Calculated properties

a Ga DB (As_2O back-bonded) near Al₂O₃/GaAs(001) with Ga termination (0.7 Å into GaAs from interface 1 (cation-terminated top (001) face of GaAs, in contact with Al₂O₃)) was studied in HISS (remark: one site in one model; a metastable level in HSE06; the same calculation in HSE06 failed its lab check on Si and SiC), where its E(+1/0) − EV, with EV of GaAs equals 1.40 eV and its E(0/-1) − EV, with EV of GaAs equals 1.26 eV.